Computed values

beta-Ga2O3 (#12), Fe_Ga-Sn_Ga associate, lowest-energy structure taken separately for each charge
functional: DD-r2SCAN
remark: the supercell may bias an open shell's anisotropy; not checked against measurements
strain derivative of the formation energy in charge state 0 under tensile biaxial strain in the (001) plane: -199 meV/%
strain coefficient of the formation energy for uniaxial stress along [100], tension positive, charge state q = 0: -32 meV/%

polar orthorhombic HfO2 (#29), F_O-Y_Hf associate, lowest-energy structure taken separately for each charge
functional: DD-r2SCAN
remark: the supercell may bias an open shell's anisotropy; not checked against measurements
slope of defect formation energy vs. (001) biaxial tensile strain, charge state +1, Fermi level at VBM: -124 meV/%
rate of change of formation energy with axial tensile strain, stress applied along [100] only, charge +1, electron chemical potential at the valence band maximum: -35 meV/%

α-Al2O3 (R-3c), Mg on Al's site next to Y on Al's site, in its lowest form at each charge
functional: HSEsol
remark: the supercell may bias an open shell's anisotropy; not checked against measurements
slope of defect formation energy vs. (001) biaxial tensile strain, charge state +1, Fermi level at VBM: -492 meV/%
dE_f/dε for uniaxial stress ∥ [100] (ε > 0 in tension, q = +1, EF = E_VBM, min. over orientations): -212 meV/%
max. dE_f/dε over orientations (uniaxial stress ∥ [100], tensile ε > 0, q = +1, EF = E_VBM): -141 meV/%

rutile SnO2 (P42/mnm), Ni on Sn's site, in its lowest form at each charge
functional: DD-r2SCAN
remark: the spin is unsure; the supercell may bias an open shell's anisotropy; not checked against measurements
slope of defect formation energy vs. (001) biaxial tensile strain, charge state -1, Fermi level at VBM: 63 meV/%
rate of change of formation energy with axial tensile strain, stress applied along [100] only, charge -1, electron chemical potential at the valence band maximum: 12 meV/%

α-quartz GeO2 (P3121), N on O's site next to P on Ge's site, in its lowest form at each charge
functional: DD-r2SCAN
remark: the pair may not be bound; the supercell may bias an open shell's anisotropy; not checked against measurements
slope of defect formation energy vs. (001) biaxial tensile strain, charge state +1, Fermi level at VBM: 27 meV/%
dE_f/dε for uniaxial stress ∥ [100] (ε > 0 in tension, q = +1, EF = E_VBM, min. over orientations): -1 meV/%
max. dE_f/dε over orientations (uniaxial stress ∥ [100], tensile ε > 0, q = +1, EF = E_VBM): 24 meV/%

β-Si3N4 (P63/m), Hf on Si's site next to Si on N's site, in its lowest form at each charge
functional: r²SCAN
remark: the supercell may bias an open shell's anisotropy; not checked against measurements
strain derivative of the formation energy in charge state 0 under tensile biaxial strain in the (001) plane: -377 meV/%
dE_f/dε for uniaxial stress ∥ [100] (ε > 0 in tension, q = 0, min. over orientations): -179 meV/%
dE_f/dε for uniaxial stress ∥ [100] (ε > 0 in tension, q = 0, max. over orientations): 8 meV/%

baddeleyite (ZrO2), Mg_Zr-Nb_Zr associate, lowest-energy structure taken separately for each charge
functional: r²SCAN
remark: the pair may not be bound; the supercell may bias an open shell's anisotropy; not checked against measurements
slope of defect formation energy vs. (001) biaxial tensile strain, charge state -3, Fermi level at VBM: -85 meV/%
rate of change of formation energy with axial tensile strain, stress applied along [100] only, charge -3, electron chemical potential at the valence band maximum: -134 meV/%

α-quartz SiO2, Au_Si center, lowest-energy structure taken separately for each charge
functional: HSEsol
remark: the supercell may bias an open shell's anisotropy; not checked against measurements
slope of defect formation energy vs. (001) biaxial tensile strain, charge state +1, Fermi level at VBM: -26 meV/%
dE_f/dε for uniaxial stress ∥ [100] (ε > 0 in tension, q = +1, EF = E_VBM, min. over orientations): -29 meV/%
max. dE_f/dε over orientations (uniaxial stress ∥ [100], tensile ε > 0, q = +1, EF = E_VBM): 18 meV/%